Computed values

formula & space group & method & magnetocrystalline anisotropy K [MJ/m³] & MAE [meV per magnetic atom] \\
\hline
Gd1 Se2 Tl1 & R$\bar{3}$m, rhombohedral & r2SCAN + spin-orbit coupling & 0.13 & 0.097 \\
Co1 Ga1 Y1 & C2/m, monoclinic & r2SCAN + spin-orbit coupling & 0.10 & 0.036 \\